3R-TaS2 in R3m by DFT (r2SCAN) → density of states within about 0.2 eV of the Fermi level 0.707 states/eV per atom, mean Fermi velocity 2.835 10⁵ m/s